* β-phase Si₃N₄ (0001) surface with areal densities of 6.0 NH₂/nm² and 6.0 NH/nm², band of the bend of NH bonded to two Si (the higher in wavenumber of 2 such; one mode per cell) at the reacting site before the step N-H* + Ru(EtCp)(dmpd) → N-Ru(EtCp)* + Hdmpd (dmpd = 2,4-dimethylpentadienyl), 1.5 nm² surface cell: r2SCAN+rVV10 (remark: such values missed their lab check in r2SCAN+rVV10) harmonic frequency ω 1213 cm-1, harmonic wavenumber after deuteration (H → D) 1017 cm-1